Calculated properties

TaZn2 (space group P63/mmc), (0001) slab, 3 Zn termination above Ta and, on the other side, Ta termination above Zn
functional: r2SCAN
mean specific surface energy: 2.25 J/m2
half the trace of the mean surface stress tensor (tensile positive): 3.0 N/m

Ag3Sn (space group Imm2), (101) surface, ending in AgSn over 2 Ag and, on the other side, ending in 2 Ag over AgSn
functional: r2SCAN
mean specific surface energy: 0.54 J/m2
half the trace of the mean surface stress tensor (tensile positive): 1.4 N/m

tetragonal Rh2MnSb, (1 0 1) slab, Rh termination above Sb and, on the other side, Mn termination above Rh
functional: r2SCAN
mean specific surface energy: 1.55 J/m2
half the trace of the mean surface stress tensor (tensile positive): 1.6 N/m

Sr5TeSe4 (space group I4/m), (110) surface, ending in SrTe over SrSe and, on the other side, ending in SrSe over SrSe and SrSe
functional: r2SCAN+rVV10
mean specific surface energy: 0.69 J/m2
half the trace of the mean surface stress tensor (tensile positive): 0.5 N/m